Simulation summary

r2SCAN+SOC run on rhombohedral GeSb2Se4 (#166), n-type carriers (remark: The undoped crystal's own electrons and holes change the coefficient by 10 μV/K or more up to 10¹⁹ per cm³ at 600 K and up to 10¹⁹ at 900 K, and the second set's often at heavier doping and lower temperature too. Those values, of which some even have their sign reversed, hang on the gap, and on giving electrons and holes the same relaxation time. r2SCAN usually makes a gap too narrow. HSE06 gives these bands a gap of 0.30 eV) finished: maximum S²σ/τ at 600 K for abs(S) ≥ 100 μV/K = 46 ×10¹⁰ W/(m K² s)
r2SCAN+SOC run on Ca2SnS4 (Pnma), holes finished: maximum power factor divided by relaxation time at 600 K = 19 ×10¹⁰ W/(m K² s), maximum power factor divided by relaxation time at 900 K = 24 ×10¹⁰ W/(m K² s)
r2SCAN+SOC run on monoclinic double perovskite Sr2YNbO6, holes (remark: The holes are so heavy that they may hop rather than move in bands, which the calculation assumes) finished: maximum power factor divided by relaxation time at 900 K = 27 ×10¹⁰ W/(m K² s)
r2SCAN+SOC run on triclinic AlVO4 (#2), n-type carriers (remark: The electrons are so heavy that they may hop rather than move in bands, which the calculation assumes) finished: maximum power factor divided by relaxation time at 300 K = 3.5 ×10¹⁰ W/(m K² s), maximum power factor divided by relaxation time at 600 K = 3.9 ×10¹⁰ W/(m K² s), maximum power factor divided by relaxation time at 900 K = 3.8 ×10¹⁰ W/(m K² s)